When BiO2 (P63/mmc) is calculated with r2SCAN meta-GGA, the density is 3.69 g/cm³, the energy above competing phases is 372 meV/atom, the cohesive energy is 3.35 eV/atom and the states at Fermi level is 0.01 per eV per atom.